{"formula": "Ti₄MgO₈", "sg": "I4̄m2", "case": "neutral Ti interstitial, pure-element reservoirs, 26-atom supercell", "xc": "r²SCAN", "defect formation energy [eV]": -1.0}